Within the mean of r2SCAN and BEEF-vdW, O/V(110) (300 L O₂ at 250 K) (remark: a bulk oxide is more stable) is found to have an E_ads of the last O atoms of -2.47 eV and a mean adsorption energy of oxygen of -4.30 eV.

O/Zr(0001) (4.33 L O₂ at 450 K) was studied in BEEF-vdW (VASP), where its E_ads of the last O atoms equals -5.55 eV and its mean adsorption energy of oxygen equals -5.69 eV.

Within BEEF-vdW (VASP), oxygen on a monolayer of Ru on Re(0001), after 1000 L of O2 at 250 K is found to have an E_ads of the last O atoms of -1.82 eV and a mean adsorption energy of oxygen of -2.19 eV.

O/Al(111) (10 L O₂ at 450 K) was studied in r2SCAN (VASP), where its E_ads of the last O atoms equals -5.05 eV and its mean adsorption energy of oxygen equals -4.96 eV.

O adsorbed on monolayer Pt on Ir(111) after exposure to 1000 L of O₂ at 450 K was studied in r2SCAN (VASP), where its E_ads of the last O atoms equals -0.73 eV and its mean adsorption energy of oxygen equals -0.66 eV.

Within BEEF-vdW (VASP), O/W(110) (300 L O₂ at 600 K) is found to have an E_ads of the last O atoms of -3.25 eV and a mean adsorption energy of oxygen of -3.70 eV.

oxygen on a monolayer of Mo on W(110), after 3 L of O2 at 300 K was studied in BEEF-vdW (VASP), where its E_ads of the last O atoms equals -3.48 eV and its mean adsorption energy of oxygen equals -3.90 eV.

Within BEEF-vdW (VASP), O adsorbed on monolayer Rh on Ir(111) after exposure to 10 L of O₂ at 450 K is found to have an E_ads of the last O atoms of -1.34 eV and a mean adsorption energy of oxygen of -1.59 eV.

Within the mean of r2SCAN and BEEF-vdW, O/Ru(0001) (30 L O₂ at 200 K) is found to have an E_ads of the last O atoms of -1.43 eV and a mean adsorption energy of oxygen of -2.30 eV.

Within r2SCAN (VASP), O/Ir(111) (100 L O₂ at 300 K) is found to have an E_ads of the last O atoms of -1.37 eV and a mean adsorption energy of oxygen of -1.51 eV.

oxygen on Ni(111), after 30 L of O2 at 200 K was studied in r2SCAN (VASP), where its E_ads of the last O atoms equals -1.40 eV and its mean adsorption energy of oxygen equals -2.14 eV.

Within BEEF-vdW (VASP), oxygen on Pd(111), after 10 L of O2 at 450 K is found to have an E_ads of the last O atoms of -1.22 eV and a mean adsorption energy of oxygen of -1.24 eV.

Within r2SCAN (VASP), O adsorbed on monolayer Pt on Ru(0001) after exposure to 3 L of O₂ at 250 K is found to have an E_ads of the last O atoms of -0.43 eV and a mean adsorption energy of oxygen of -0.37 eV.

Within the mean of r2SCAN and BEEF-vdW, O adsorbed on monolayer Pd on Ru(0001) after exposure to 3 L of O₂ at 350 K is found to have an E_ads of the last O atoms of -0.77 eV and a mean adsorption energy of oxygen of -0.76 eV.